Calculated properties

Mn3Sb5O9I3 [No. 2] by r2SCAN+U+rVV10 -> oxygen 2p occupation number per atom 5.1, occupied O 2p band center relative to the valence band maximum -3.94 eV, iodine 5p occupation number per atom 5.5, occupied I 5p band center relative to the valence band maximum -1.62 eV